First-principles data

Within HSE06 hybrid DFT, a Si monovacancy in beta-K2SO4-type Ba2SiO4 (remark: further charges may be stable) is found to have a (2+/3+) charge transition level above the VBM of 0.44 eV, a (2+/3+) charge transition level below the CBM of 5.98 eV, a (+/2+) charge transition level above the VBM of 1.73 eV, a (+/2+) charge transition level below the CBM of 4.69 eV, a (0/+) charge transition level above the VBM of 1.97 eV and a (0/+) charge transition level below the CBM of 4.45 eV.